Simulation summary

| Compound | Space group | Method | Result |
|---|---|---|---|
| Na2WO4 | Fd-3m | r²SCAN | Wulff-shape surface energy Σγ_hkl A<sub>hkl</sub>/ΣA_hkl 0.59 J/m²; percentage area of the main crystallographic form in the equilibrium habit 63 %; flatness of the equilibrium crystal habit 1; elongation of the crystal's equilibrium form 1; Wadell sphericity of the Wulff polyhedron 0.91; formation energy of a 5-nanometer particle -2.275 eV/atom |
| Cs1 Dy1 Ge4 Rh4 | P4/mmm | r²SCAN | Wulff-shape surface energy Σγ_hkl A<sub>hkl</sub>/ΣA_hkl 0.66 J/m²; percentage area of the main crystallographic form in the equilibrium habit 60 %; flatness of the equilibrium crystal habit 3.1; elongation of the crystal's equilibrium form 1; Wadell sphericity of the Wulff polyhedron 0.75; formation energy of a 5-nanometer particle -0.574 eV/atom |
| Ba2 Nb7 O10 | I4/mmm | r²SCAN | Wulff-shape surface energy Σγ_hkl A<sub>hkl</sub>/ΣA_hkl 0.99 J/m²; percentage area of the main crystallographic form in the equilibrium habit 52 %; flatness of the equilibrium crystal habit 2.17; elongation of the crystal's equilibrium form 1; formation energy of a 5-nanometer particle -2.416 eV/atom |
| Li1 O16 V7 | Pm | r²SCAN | Wulff-shape surface energy Σγ_hkl A<sub>hkl</sub>/ΣA_hkl 0.59 J/m²; percentage area of the main crystallographic form in the equilibrium habit 21 %; flatness of the equilibrium crystal habit 1.14; elongation of the crystal's equilibrium form 1.17; Wadell sphericity of the Wulff polyhedron 0.91; formation energy of a 5-nanometer particle -2.490 eV/atom |